Calculated properties

cubic InTe2 [Pa-3]; HSE06+D3(BJ); volume per atom: 32.2 Å3/atom
rhombohedral AlO6Pb2Ta [R-3]; rev-vdW-DF2; direction-averaged hole mass m_h (harmonic mean): 0.646 m_e
1T-PtS2 [P-3m1]; HSE06+D3; calculated band-gap energy: 1.33 eV; vs experiment: band gap 0.95 eV
CrRh2Ni9 [P4/mmm]; r2SCAN; density of electronic states g(E) within roughly 0.4 eV on either side of the Fermi level: 1.153 states/eV per atom; DOS spin polarization near E_F: -36.50 %; maximum site-projected spin moment: 2.767 μB